First-principles data

* Rb2CsKAg4S4 (space group C2/m, no. 12): CHGNet 0.3.0 (machine-learned potential) lowest optical phonon at the zone centre (negative if imaginary) 29.93 cm⁻¹
* Mg4ZnS3Se2 (space group R3m, no. 160), under biaxial strain of +0.5% in the (0001) plane: SCAN0 computed smallest direct gap 4.258 eV
* CaCe2ZrO6 (space group R-3, no. 148): DFT-HSE06 (remark: doubtful) computed band gap 3.3 eV
* MgHg2ZnTe4 (space group Pmm2, no. 25): DFT-HSE06 density 6.247 g/cm³, mean distance to the nearest neighbour 2.739 Å, lattice constant a 4.554 Å, lattice constant b 9.132 Å, lattice constant c 6.399 Å, mean distance from Hg to its 4 nearest neighbours 2.834 Å
* ordered ZrS1.5Se0.5 (space group P3m1, no. 156): DFT (LDA) density of states within about 0.2 eV of the Fermi level 0.306 states/eV per atom
* Ga5N2As3 (space group I-4m2, no. 119): DFT-HSE06 computed smallest direct gap 0.770 eV
* Ti2CO (space group R3m, no. 160): DFT-PBEsol (remark: without LO-TO splitting) top optical phonon 714 cm-1
* O1-NiO2 (space group P-3m1, no. 164): RPA@r2SCAN energy of formation -0.7 eV/atom